C$_3$N$_3$Nb$_4$Ta$_2$ (P3m1, No. 156) / RPBE / density of states N(E) averaged over approximately E$_F$ ± 0.4 eV 0.388 states/eV per atom
NbTe$_4$W (P$\bar{6}$m2, No. 187), neutral vacant Te site (Va$_\text{Te}$) (next to 3 Nb), 24-atom cell / r2SCAN+rVV10 / density of states N(E) averaged over approximately E$_F$ ± 0.4 eV 0.231 states/eV per atom
CN$_2$Ti$_3$ (P$\bar{3}$m1, No. 164), neutral vacant Ti site (Va$_\text{Ti}$) (next to 3 C and 3 N), 24-atom cell / WC / density of states N(E) averaged over approximately E$_F$ ± 0.4 eV 0.253 states/eV per atom
C$_2$TaTi (R$\bar{3}$m, No. 166), F incorporated on the C sublattice (F$_\text{C}$), 1 in 14 / GGA-PBEsol / density of states N(E) averaged over approximately E$_F$ ± 0.4 eV 0.296 states/eV per atom
AlSc$_3$ (P6$_3$/mmc, No. 194), Y incorporated on the Sc sublattice (Y$_\text{Sc}$), 16.7% Y / DFT-LDA / density of states N(E) averaged over approximately E$_F$ ± 0.4 eV 1.348 states/eV per atom
ordered Hf$_{0.8}$Ti$_{0.2}$N (I4/mmm, No. 139), neutral vacant Hf site (Va$_\text{Hf}$) (site 2 of 2), 50-atom cell / GGA-PBEsol / density of states N(E) averaged over approximately E$_F$ ± 0.4 eV 0.293 states/eV per atom
IrO$_4$Pt (P$\bar{4}$2$_1$m, No. 113) / GGA-PBEsol / density of states N(E) averaged over approximately E$_F$ ± 0.4 eV 0.553 states/eV per atom
CoFe$_2$ (R32, No. 155) / GGA-PBE / density of states N(E) averaged over approximately E$_F$ ± 0.4 eV 1.528 states/eV per atom